formula, symmetry, method, remark, max. atomic moment [μB], net magnetization [T], absolute DOS spin polarization at E_F [%], magnetic energy difference ΔE = E_other − E_FM (lowest-energy other order) [meV per magnetic atom]
NdCo2Ge2, I4/mmm, r2SCAN meta-GGA, 4f moments left out, 1.10, 0.00, 0.00, -32